We ran optB88-vdW on B2 ScAg (space group Pm-3m) and found that its K_0 is 87 GPa.
When Pb2CaSb2 (space group No. 164) is calculated with PBEsol, the K_0 is 38 GPa.
When Sn5HfN8 (space group No. 216) is calculated with PBE, the m_e* is 0.13 mₑ.
We ran GFN1-xTB (tight binding) on TaSi3C2Ge2 (space group Cmm2) (at 5 GPa) and found that its N(E) within ~0.2 eV of E_F is 0.538 states/eV per atom.
When Ti2CS2 (space group No. 139) is calculated with PBE (remark: doubtful: it includes the strain energy of another functional's geometry), the E_f is -0.78 eV atom⁻¹.
We ran PBE on HfMoN2 (space group P-3m1) (-0.8% biaxial strain in the (10-10) plane) and found that its ΔE vs. the undeformed cell is 2.847 meV/atom and its average in-plane normal stress (+ tensile, − compressive) is -5.179 GPa.
When HfTiCN (space group R3m) is calculated with r²SCAN, the N(E) within ~0.2 eV of E_F is 0.285 states/eV per atom and the mean carrier speed at the Fermi energy is 6.944 10⁵ m/s.
When Na3AsS4 (space group No. 114) ((100) in-plane biaxial strain of +1.2%) is calculated with MACE-MPA-0 (machine-learned potential), the ΔE vs. the undeformed cell is 0.922 meV/atom and the average in-plane normal stress (+ tensile, − compressive) is 0.533 GPa.
When LaAg2PS4 (space group No. 12) is calculated with PBE, the calculated VBM–CBM gap is 0.00 eV.
We ran r²SCAN on MoNbCSi (space group No. 160) ((11-20) in-plane biaxial strain of -3.6%) and found that its atomic volume is 13.3 Å³/atom.
When B2Al3P2As3 (space group No. 44) is calculated with PBEsol, the K_0 is 97 GPa.
When Al2CuAg (space group No. 99) ([100] axis strained by +3%, remaining dimensions unchanged) is calculated with PET-OMat-S (machine-learned potential), the ΔE vs. the undeformed cell is 5.717 meV/atom and the σ_uniaxial (tensile > 0) is 3.719 GPa.
We ran r²SCAN on Li2AgGe (space group R-3m) (at 6 GPa) and found that its calculated VBM–CBM gap is 0.00 eV.
When ScIn3O6 (space group No. 146) (-2.25% biaxial (0001) strain at constant perpendicular cell length) is calculated with PBE, the calculated VBM–CBM gap is 2.10 eV.
We ran PBE+D3(BJ) on ordered SnS0.75Se0.25Te (space group No. 156) (strained +3.6% in shear between [11-20] and [1-100]) and found that its ΔE vs. the undeformed cell is 1.572 meV/atom and its shearing stress is 0.505 GPa.
We ran PBE+D3(BJ) on Sn2TiS5Se (space group No. 156) (remark: doubtful: the gap is so narrow that the bands may be crossed or inverted) and found that its calculated lowest direct band-gap energy E_dir is 0.277 eV.
When PtPdP (space group No. 189) is calculated with PBEsol, the D_calc is 12.72 g/cc, the mean nearest-neighbour distance is 2.367 Å, the lattice parameter along the a axis is 6.353 Å, the unit-cell parameter c is 3.725 Å and the average distance from the Pt site to its 12 nearest neighbors is 2.749 Å.
We ran PBEsol on GaIn2NSb2 (space group No. 156) and found that its N(E) within ~0.2 eV of E_F is 0.203 states/eV per atom.
When SnCu6Sb (space group No. 25) (+3% uniaxial strain parallel to [001]) is calculated with PBE (remark: doubtful), the ΔE vs. the undeformed cell is 2.945 meV/atom.
When Mn6Na3O13 (space group No. 12) is calculated with PBE+U, the atomic volume is 11.4 Å³/atom.
We ran PBEsol on β-MoSi2 (space group P6222) (+3.6% biaxial strain in the (0001) plane, other dimensions held) and found that its lowest Γ-point phonon frequency excluding acoustic modes (imaginary reported as negative) is 185.2 cm-1.
We ran PBE on SnNiCuAg (space group No. 216) and found that its E_f is 0.07 eV atom⁻¹.
When Ir2MgO4 (space group No. 227) is calculated with PBEsol, the atomic volume is 11.6 Å³/atom.
When CoNiAl2 (space group Pmm2) (+0.5% uniaxial strain along [001]) is calculated with PBE, the calculated VBM–CBM gap is 0.00 eV.